Calculated properties

Compound, Space group, Method, Result
LiTl2FeF6, Fm-3m, PBEsol+DMFT, largest lasting magnetic moment of any d shell in the paramagnetic regime 4.819 μ_B; maximum short-time (τ = 0) d-shell moment 4.836 μ_B
Ca2BiF, P21/c, SevenNet-l3i5 (machine-learned potential), enthalpy of formation -1.98 eV atom⁻¹